Calculated properties

Crystal; Case; Method; Remark; Result
dissociation of adsorbed Rh(CF3C(O)CC(CF3)O) into Rh* and CF3C(O)CC(CF3)O* on Rh(100); -; RPBE//rev-vdW-DF2; "this method puts whole depositions too far uphill; a bond is so stretched that an adsorbate may be little more than its pieces; a ligand is bound by another atom than usual"; reaction energy relative to isolated adsorbed species, without coadsorbate interactions -0.32 eV
reaction TiCp2(NH)* → TiCp2* + NH* on N/Ti-terminated TiN(100); -; r2SCAN+rVV10//rev-vdW-DF2; this method puts whole depositions too far uphill; reaction energy relative to isolated adsorbed species, without coadsorbate interactions 2.11 eV
the reaction cyclo[C(CH2O)CHCHCHCH]* → cyclo[C(CH2)CHCHCHCH]* + O* on Ir(100); -; r2SCAN+rVV10//rev-vdW-DF2; not checked against measurements; reaction energy relative to isolated adsorbed species, without coadsorbate interactions -0.23 eV
H/Si0.5Ge0.5(100)-(2×1) at a coverage of one H on each dimer atom; etch step (*Ge)2(*SiH)Ge• + ClF3(g) → (*Ge)2(*SiH)GeF + ClF2(g) (the dangling bond taking F from ClF3), A_cell = 1.22 nm²; HSE06-D3(BJ)//r2SCAN+rVV10 with a ωB97M-V cluster correction; "not checked against measurements; one random arrangement of the alloy; other bonds change too"; energy of reaction from infinitely separated reactants to surface-bound products prior to desorption -5.57 eV
hydroxylated α-Al2O3(0001), with 15.3 bridging OH per nm²; reaction O-H* + VCl4 → O-VCl3* + HCl (first ligand exchange), 1.37 nm² cell; r2SCAN+rVV10; not checked against measurements; best-site reaction energy including product desorption, from separated reactants to separated products (best of the sites found) -1.43 eV
the reaction AlH2Cl* → AlH2* + Cl* on Al/Ru-terminated RuAl(110); -; optB88-vdW//rev-vdW-DF2; this method puts whole depositions too far uphill; reaction energy relative to isolated adsorbed species, without coadsorbate interactions 0.77 eV
Si(100)-2×1 surface with one NH2 and one H per dimer and all NH2 groups aligned on one side of the row; reaction N-H* + SiH2(NEt2)2 → N-SiH2(NEt2)* + HNEt2 (first ligand exchange), A_cell = 1.18 nm²; r2SCAN+rVV10; "not checked against measurements; the by-product is still bonded"; "net energy change for adsorption plus surface reaction, starting from separated reactants and excluding product desorption -0.11 eV; desorption energy of the gas-phase product 0.33 eV"
Br transfer from adsorbed SiBr3N(CH3)2 to the Mo/Si-terminated tetragonal MoSi2(110) surface to give SiBr2N(CH3)2* and Br*; -; rev-vdW-DF2; "not checked against measurements; an adsorbate has partly split"; reaction energy relative to isolated adsorbed species, without coadsorbate interactions -0.43 eV
hydroxylated hexagonal-phase La2O3 (0001) (OH coverage = 10.0 nm⁻²); "reaction O-H* + O-Zr(NEtMe)3* → (O)2Zr(NEtMe)2* + HNEtMe (later ligand exchange; following O-H* + Zr(NEtMe)4 → O-Zr(NEtMe)3* + HNEtMe; the grafted Zr is bonded to one O and one OH of the surface), in-plane supercell area 1.20 nm²"; ωB97M-V//r2SCAN+rVV10; not checked against measurements; "reaction energy to the separated products 0.36 eV; ΔE_rxn (separated products, best site found) 0.28 eV; energy of reaction to the adsorbed products (desorption not included) -0.59 eV; desorption energy of the gaseous product 0.95 eV"
the reaction SiI2OH* → SiI2* + OH* on Si-terminated Mo5Si3(110); -; RPBE//rev-vdW-DF2; not checked against measurements; reaction energy relative to isolated adsorbed species, without coadsorbate interactions -0.14 eV
Hf(NH2)I3(ad) → Hf(HI)(NH)I2(ad) on HfN(100) (Hf/N-terminated); -; optB88-vdW//rev-vdW-DF2; this method puts whole depositions too far uphill; reaction energy relative to isolated adsorbed species, without coadsorbate interactions 2.33 eV
formation of 2 NH2* from N2H4* on Ru(0001) at a precoverage of 5.9 C2H5 nm⁻²; slab cell with a surface area of 1.02 nm²; RPBE//rev-vdW-DF2; not checked against measurements; reaction energy relative to isolated adsorbed species, without coadsorbate interactions -1.21 eV
dissociation of adsorbed CH3C(CH3)NH into CH3C(CH3)N* and H* on Al-terminated Ni2Al3(10-11); -; r2SCAN+rVV10//rev-vdW-DF2; not checked against measurements; reaction energy relative to isolated adsorbed species, without coadsorbate interactions -0.18 eV
bond scission in adsorbed SiI3CH3 yielding SiI2CH3* + I* on the Si/Ti-terminated (131) plane of the C54 polymorph of TiSi2 (Miller indices for a < b < c); -; r2SCAN+rVV10//rev-vdW-DF2; "not checked against measurements; an adsorbate has partly split"; reaction energy relative to isolated adsorbed species, without coadsorbate interactions -1.27 eV
elementary step CF3C(O)CHC(CF2)OH* → CF2C(O)CHC(CF3)O* + H* on the Al/Cu-terminated η2-CuAl(001) surface, with cell axes ordered b < c < a; -; rev-vdW-DF2; not checked against measurements; reaction energy relative to isolated adsorbed species, without coadsorbate interactions -0.82 eV
non-crystalline SiO2 of normal mass density from a bond-switching simulation; reaction Si-O + HBr → Si-Br + H-O of one molecule with one Si-O bond, lowest among the bonds of this kind examined; rev-vdW-DF2 on r2SCAN+rVV10 geometries; "the same calculation in r2SCAN+rVV10 missed its lab check on reaction energies; the glass is a bond-switching model"; ΔE_r with respect to the isolated gas molecule and the empty glass host (exothermic if < 0) 0.03 eV
amorphous SnO2 network; reaction Sn-O + HCl → Sn-Cl + H-O of one molecule with one Sn-O bond, for cleavage of one 2.05 Å bond selected for a low transition-state energy, where the attacked Sn has 5 O neighbors and the departing O has 3 Sn neighbors, with angles of 106° and 126° to the bond at that O; r2SCAN+rVV10; "this method missed its lab check on reaction energies; a learned potential made the glass; other bonds change too; the search is unsure in glasses with a metal; the molecule falls apart with no barrier; the attacked bond doesn't fully break"; ΔE_r with respect to the isolated gas molecule and the empty glass host (exothermic if < 0) 0.27 eV
reaction Al(N(CH3)2)(MeCp)* → Al(MeCp)* + N(CH3)2* on Al-terminated D023-ZrAl3(110); -; rev-vdW-DF2; this method puts whole depositions too far uphill; reaction energy relative to isolated adsorbed species, without coadsorbate interactions -0.13 eV
otherwise clean Ge(001)-2×1 under +1.5% in-plane strain; "reaction GeH3* → GeH2* + H* (decomposition of an adsorbed fragment; the group's H moves to a surface Ge atom that is two bonds from its site, and its Ge atom bonds to a surface Ge atom that is two bonds from its site) at the two atoms of one dimer (Ge-GeH3 and Ge-H), in-plane supercell area 2.64 nm²"; HSE06-D3(BJ)//r2SCAN+rVV10; not checked against measurements; reaction energy to the product, at the best site found -0.30 eV
the reaction Ni(CH2CHCH)* → Ni* + CH2CHCH* on Ni/Si-terminated NiSi(010) (axes b < a < c); -; rev-vdW-DF2; this method puts whole depositions too far uphill; reaction energy relative to isolated adsorbed species, without coadsorbate interactions -0.13 eV
reaction Sc(N(CH3)2)2* → Sc(CH3NCH2)(N(CH3)2)* + H* on Sc/Si-terminated ScSi(010) (axes c < a < b); -; r2SCAN+rVV10//rev-vdW-DF2; this method puts whole depositions too far uphill; reaction energy relative to isolated adsorbed species, without coadsorbate interactions -0.50 eV
amorphous WO3 network; reaction W-O + H2 → W-H + H-O of one molecule with one W-O bond, 3-bond average, typical sites; rev-vdW-DF2 on r2SCAN+rVV10 geometries; "the same calculation in r2SCAN+rVV10 missed its lab check on reaction energies; a learned potential made the glass; its cells are open ones, with large voids; the search is unsure in glasses with a metal; reducing the cations instead may be far more favourable; at some sites the attacked bond doesn't fully break"; ΔE_r with respect to the isolated gas molecule and the empty glass host (exothermic if < 0) 0.83 eV
H transfer from CH3CH2OH* to Me-amd* to form HMe-amd* and CH3CH2O* on Co(0001); HMe-amd: N,N'-dimethylacetamidine, Me-amd: N,N'-dimethylacetamidinate; RPBE//rev-vdW-DF2; not checked against measurements; reaction energy relative to isolated adsorbed species, without coadsorbate interactions -0.02 eV
the reaction AlHCl2* → AlHCl* + Cl* on Al/Cu-terminated θ-CuAl2(101); -; optB88-vdW//rev-vdW-DF2; this method puts whole depositions too far uphill; reaction energy relative to isolated adsorbed species, without coadsorbate interactions -0.01 eV
the reaction Al(CH2CHCH2)(CH3)* → Al(CH2CHCH2)* + CH3* on Al-terminated NiAl(100); -; rev-vdW-DF2; this method puts whole depositions too far uphill; reaction energy relative to isolated adsorbed species, without coadsorbate interactions -0.45 eV
*MoO2(CH3)I + *H → *MoO2I + *CH4 on Mo(111); -; rev-vdW-DF2; "this method puts whole depositions too far uphill; a pose with a barely broken bond is lower"; reaction energy relative to isolated adsorbed species, without coadsorbate interactions 0.07 eV
amorphous Si:H at 10 at.% H concentration (cell composition H12Si108); reaction Si-Si + HBr → Si-Br + H-Si of one molecule with one Si-Si bond, at a 2.31 Å bond chosen as representative, where the Si under attack is bound to 4 Si and the departing Si to 4 Si, the latter's back bonds at 100°, 103° and 109° to the bond; r2SCAN+rVV10; "this method missed its lab check on reaction energies; a learned potential made the glass; other bonds change too; some cells of the glass have a lower form; the molecule splits at another bond first; the attacked bond doesn't fully break"; ΔE_r with respect to the isolated gas molecule and the empty glass host (exothermic if < 0) 2.21 eV
the reaction Pt(cod)* + O* → Pt* + cyclo[CH(O)CH2CH2CHCHCH2CH2CH]* on Pt(111); cod: 1,5-cyclooctadiene; optB88-vdW//rev-vdW-DF2; this method puts whole depositions too far uphill; reaction energy relative to isolated adsorbed species, without coadsorbate interactions 1.41 eV
reaction Ti(cyclo[CCHCHCHCH])* → Ti* + cyclo[CCHCHCHCH]* on Al-terminated γ-TiAl(110) precovered with 15.3 Al per nm²; slab cell with a surface area of 1.37 nm²; rev-vdW-DF2; "this method puts whole depositions too far uphill; the surface itself rearranges; the layer rearranges into a higher form than its reference, and a lower one may exist"; reaction energy relative to isolated adsorbed species, without coadsorbate interactions 2.12 eV
(0001) surface of LaF3; "ligand transfer F* + Al(CH3)3 → CH3* + AlF(CH3)2, which hands CH3 to a top La atom (originally bonded to 9 F; already with 1 CH3 in place of as many F), 1.33 nm² slab cell"; rev-vdW-DF2//r2SCAN+rVV10; "not checked against measurements; the ligand ends on another atom"; "reaction energy from the separated reactants to the separated products 0.80 eV; product desorption energy 0.77 eV"
the reaction SiH3CH3* → CH3* + SiH3* on Co/Si-terminated CoSi(100) precovered with 4.3 PF3 per nm²; 1.17 nm² cell; r2SCAN+rVV10//rev-vdW-DF2; "not checked against measurements; the slab's lower magnetic state isn't used"; reaction energy relative to isolated adsorbed species, without coadsorbate interactions -0.13 eV
reaction HfCl4* + SiCl3* → HfCl3* + SiCl4* on Si-terminated HfSi(210) (axes b < c < a); -; RPBE//rev-vdW-DF2; this method puts whole depositions too far uphill; reaction energy relative to isolated adsorbed species, without coadsorbate interactions 1.63 eV